K2Cd2SnTe4 in C2/m by DFT (r2SCAN) → calculated energy band gap 1.16 eV
HfZrTiS6 in No. 156, -0.75% uniaxial strain along [11-20] by r²SCAN+D3(BJ) → calculated energy band gap 0.63 eV